Simulation summary

Within PBEsol, a Ru substitutional on Nb in Al₃Nb (niobium trialuminide) (I4/mmm, tetragonal) (D0₂₂ phase) (remark: not checked against measurements) is found to have a formation energy relative to that of Ru's most stable site (extreme Al-rich limit, where a native defect costs no energy) of 0.00 eV, a formation energy relative to that of Ru's most stable site (extreme Nb-rich limit, where a native defect costs no energy) of 0.80 eV and a formation energy relative to that of Ru's most stable site (chemical potentials midway between their two extremes) of 0.00 eV.